{"formula": "MgAt₂", "sg": "P4₂/nmc, no. 137", "xc": "DFT (LDA)", "mean electron mass [m_e]": 0.16}
{"formula": "Sc6Sn2N", "sg": "Fm-3m", "xc": "DFT (LDA)", "energy of formation [eV/atom]": -1.01}